Calculated properties

Calculations on a Fe atom occupying a Ti lattice site (FeTi) in rutile titanium(IV) oxide (net spin 5 μB at charge -1 and 4 μB at charge -2) with HISS (remark: depends on the cell's size; from an extrapolated curve; such barriers missed their lab check, and real ones can be far lower) yield a classical barrier for electron capture at charge state -1 (configuration-coordinate diagram) of 0.02 eV. With optB86b-vdW on r2SCAN geometries, we obtain for Mg diffusing by the vacancy mechanism in tungsten hemicarbide (W2C) (P-31m) (on W's site, paired with a vacancy of W) (remark: the same calculation in r2SCAN missed its lab check) an activation energy of diffusion at a fixed vacancy concentration of 3.03 eV. With DFT-r2SCAN, we obtain for scandium trialuminide (Al3Sc) (Pm-3m) (L12 structure, in tension along [211], other stresses relaxed) a Young's modulus E in the linear elastic regime of 198 GPa. With DFT-r2SCAN, we obtain for a Re atom occupying an Al lattice site (ReAl) in α-aluminum(III) oxide (net spin 2 μB at charge 0 and 1 μB at charge -1) a mass-weighted lattice relaxation ΔQ between the 0 and -1 charge states of 1.49 amu^½ Å and a peak atomic displacement for the 0/-1 charge-state pair of 0.12 Å. With DFT-r2SCAN, we obtain for the CsCl-type RuAl Σ3 (111)[1-10] symmetric tilt boundary with Ni replacing Al (6.49 solute atoms per nm²) (remark: the functionals differ on the solute's moment) a μ(Ni solute) of 0.24 μ_B. Calculations on a Si atom (in C3H9ClSbSeSi; bonded to 3 C and Se) of the adsorbed product of the step O-SbCl2* + Se(SiMe3)2 → O-SbCl(Se(SiMe3))* + SiMe3Cl (earlier: SbCl3 binds at O-H and loses Cl as HCl) on (101) surface of α-cristobalite SiO2 with a single-silanol density of 4.9 nm⁻² (coverage 0.61 per nm²) with PBEsol ΔSCF on r2SCAN+rVV10 geometries (remark: not checked against measurements; the product may have lower forms; less sure, as electrons probably drifted into a level that the hole pulls down) yield a core-level Si 2p3/2 binding-energy shift (relative to Si bonded to 3 C and Se in gaseous Se(SiMe3)2) of -0.10 eV. With DFT-r2SCAN, we obtain for an O atom (bonded to 1 In and 3 Zn; 3.43 Å from the defect) at an O vacancy holding one H (charge +1; as H on metal; the missing O was bonded to 2 In and 1 Zn; nearest metals Zn at 2.0 Å, In at 2.1 Å, In at 2.5 Å, Zn at 2.8 Å and Zn at 3.2 Å) in amorphous indium-zinc oxide (1:5 In:Zn) (remark: not checked against measurements; a learned potential made the glass; without the cell's charged background, about 0.2 eV higher per unit of positive charge; with the core hole its sign may differ) an initial-state O 1s core-level shift (CLS) from the mean O binding energy in the defect-free film of 0.40 eV and an initial-state ΔBE(O 1s) vs. the same atom without the defect of 0.09 eV. Calculations on the reaction Ru(hfac)2(CO)2* + H* → Ru(hfac)(CO)2* + Hhfac* on Ru(0001) precovered with 5.0 H per nm² (1.59 nm² cell, Hhfac: hexafluoroacetylacetone (enol), hfac: hexafluoroacetylacetonate) with optB88-vdW//rev-vdW-DF2 (remark: the same calculation in rev-vdW-DF2 missed its lab check on clean surfaces' barriers; the layer rearranges into a higher form than its reference, and a lower one may exist; the search may have missed a lower arrangement of the layer; DFT didn't follow the whole path; the clean surface's cell may differ in width; the clean surface's value is doubtful) yield a transition-state destabilization relative to the clean surface, both energies referenced to the gas (positive = less stable) of -0.43 eV. With PBEsol on r2SCAN geometries, we obtain for the recoil ejection of S from the surface of rearranged form of bare monoclinic HfO2(001), then modified (O replaced by S: 11.4 per nm²) (kick along the outward normal to the S atom, which has 6 S-Hf bonds to the surface and lies 1.84 Å below the highest atom, 1.06 nm² cell at 0 K) (remark: not checked against measurements) an unrelaxed binding energy of S (cost of removal as a neutral atom, all atoms fixed) of 6.85 eV. Calculations on the surface reaction SiH2I2* → SiH2I* + I* over PtSi(011), Si-terminated, axes b < a < c, with a preadsorbed Pt density of 17.7 per nm² (1.58 nm² cell) with RPBE//rev-vdW-DF2 (remark: not checked against measurements; an adsorbed state may be short-lived; it may split as it lands; the surface itself rearranges) yield a ΔE_rxn (species adsorbed separately) of -1.69 eV. With DFT-r2SCAN, we obtain for dissolved Pt in Ta2N (P-31m) (rich limits set by the pure elements or spontaneous vacancies, ignoring other compounds) (remark: not checked against measurements) a Q_int (equilibrium, Ta-rich, from the most stable site) of 5.04 eV and a Q_int (equilibrium, N-rich, from the most stable site) of 6.58 eV. Calculations on one bromine atom introduced into the amorphous TaN structure (mean over cells, no tunneling) with PBEsol + harmonic transition-state theory on rescaled r2SCAN geometries and vibrations (remark: not checked against measurements; a saddle's energy may be too low, if the glass itself settled; a site's energy may be too low, if the glass itself settled; a most stable site has a host atom moved to another place, and a lower one may have been missed; mostly host atoms move at a saddle, so the prefactor is poor; a cell of the glass isn't fully settled; the settled glass's own saddles weren't calculated, which makes the barrier unsure; for H in metallic glasses such barriers are mostly above the measured ones; a learned potential made the glass; may be off by several orders of magnitude) yield a log10 of the diffusion coefficient in m²/s at 25 °C of -93.3, a log10 of the diffusion coefficient in m²/s at 100 °C of -76.1 and a log10 of the diffusion coefficient in m²/s at 400 °C of -45.5. With LAK on r2SCAN geometries, we obtain for an O atom (bonded to 1 In and 2 Ga at 1.86 to 2.17 Å) in amorphous In-Ga-Zn oxide (In:Ga:Zn = 1:4:1) (defect-free, quenched sample 3) (remark: such values missed their lab check; a learned potential made the glass; the sign means little, as η is near 1) a C_Q(¹⁷O) of -2.31 MHz. Calculations on the formation of neutral [VO(C6H6O7)(OH)(H2O)] and H⁺ from the [VO(C6H7O7)(OH)(H2O)]⁺ cation in water (ligand, in any protonation state: citrate) with PBE0-D3(BJ)/SMD//B3LYP-D4 with 12 explicit outer waters (remark: the same calculation in ωB97M-V/SMD missed its lab check; the method's mean absolute error on like measurements is 2.2 log units) yield an acid ionization constant (pK_a) at 25 °C of -2.3. Calculations on a Ga atom (in C2H6Ga; bonded to 2 C, and to 2 N of the surface) of the adsorbed product of the step N-H* + GaMe3 → N-GaMe2* + CH4 on NH-terminated TiN(111) (1 ML of NH on the sites of the next N layer) (coverage 1.08 per nm²) with RPBE ΔSCF on r2SCAN+rVV10 geometries (remark: its lab check passed, but had no case like this; an idealized termination; its calibration, in a metal, may not carry over; the product may have lower forms; the hole is probably overscreened in this small cell) yield a Ga 2p3/2 BE (vs. EF, one-point calibration to experiment) of 1116.97 eV. With HSE06 on r2SCAN+rVV10 geometries, we obtain for polar orthorhombic (Pca21) HfO2 with La on 6.25% of the cation sites and Nb on 6.25% of the cation sites ((001) film at 0% biaxial strain, one quasi-random Hf28La2Nb2O64 cell, uniform polarization reversal with oxygen crossing the cation planes, through Pbcm) (remark: not checked against measurements) an energy barrier for polarization reversal of 178.4 meV per formula unit. With DFT-r2SCAN, we obtain for indium-doped cubic ZnS (space group F-43m), 3.12% Zn-site substitution, 8.0×10²⁰ cm⁻³ (periodic array of neutral dopants, at the undoped r2SCAN lattice, no spin-orbit coupling) (remark: not checked against measurements; its carriers are neither clearly free nor bound) a mean energy of the minority-spin In s level in the conduction band (above the valence band edge) of 3.08 eV, a bottom of the minority-spin In s level in the conduction band (above the valence band edge) of 2.88 eV, a top of the minority-spin In s level in the conduction band (above the valence band edge) of 3.26 eV, a filling of the minority-spin In s level in the conduction band of 0.0 % and a share on In of the minority-spin In s level in the conduction band of 43 %. With DFT-PBEsol, we obtain for MnP-type NiSi with W substituted on Ni sites at the (101) twin boundary (one solute atom per 1.01 nm²) (remark: not checked against measurements; the fracture surfaces are metastable) a free-surface minus interface segregation energy per solute atom (Rice-Wang, negative = embrittling), with the most stable site on either fracture surface of -0.96 eV. Calculations on single Pb atom on freestanding 1H-WSe2 monolayer with two adjacent Se vacancies in the top Se layer (where it lands from below) with r2SCAN+rVV10 yield a QB(Pb) of 0.59 e, a site-projected moment of Pb (Hirshfeld scheme) of 0.74 μ_B, a N↑ − N↓ of 0.0 μ_B and a d_min(Pb–Se) of 2.83 Å. With HSE06//r2SCAN+rVV10, we obtain for partially Cl-exchanged GaN(10-10) (1.0 NH2 per nm² replaced by Cl), originally with one NH2 on each top Ga and one H on each top N (0.99 nm² cell) an E_VBM − E_vac for the upper half of the slab of -6.32 eV and a LUMO energy of the top half of the slab with respect to the vacuum level of -2.55 eV. With DFT-r2SCAN, we obtain for an O–N defect pair (O_i–N_Ge) in germanium (Ge) (at the measured lattice, charge -1, C1 symmetry, atom: the defect's O, with 2 Ge as neighbours) a largest eigenvalue of the on-site force-constant matrix (all other atoms held fixed) of 37.0 eV/Å², an on-site IFC (intermediate axis, other atoms fixed) of 7.20 eV/Å² and an on-site force constant along the softest direction (all other atoms fixed) of 1.03 eV/Å². With harmonic transition-state theory on r2SCAN+rVV10//rev-vdW-DF2, we obtain for the reaction Al(dmap)I2* → AlI2* + dmap* on Al-terminated NiAl(100) (dmap: 1-dimethylamino-2-propoxide) (remark: the same calculation in rev-vdW-DF2 missed its lab check on barriers; close to its periodic image, so may depend on the cell's size) a log10(k1/s⁻¹), forward step, T = 200 °C of 4.8, a log10(k1/s⁻¹), forward step, T = 300 °C of 6.3, a log10(k1/s⁻¹), forward step, T = 400 °C of 7.3 and a log10 of the reactive sticking probability at 300 °C of 0.0. With RPBE//r2SCAN+rVV10, we obtain for the removal of one surface atom as H2O(g) on HBr/α-MoO3(010) adsorption system (1.5 molecules nm⁻², initially clean surface) (1.29 nm² cell) (remark: not checked against measurements; an upper bound; the slab may be too thin) an energy of removal at the most favourable site found, using surface ligands where any are needed of 1.23 eV. Calculations on gaseous MgCpPh (name: (cyclopentadienyl)(phenyl)magnesium) with ωB97M-V//ωB97X-D3(BJ) yield a magnesium 3s content of the orbital containing the added electron in the relaxed negative ion of 51 %, a carbon 2p content of the orbital containing the added electron in the relaxed negative ion of 8 %, a carbon 2s content of the orbital containing the added electron in the relaxed negative ion of 6 %, a share of the attached electron's orbital in the relaxed anion not accounted for by the isolated atoms' occupied shells of 34 % and a r_rms of the extra electron's orbital in the relaxed anion of 2.9 Å.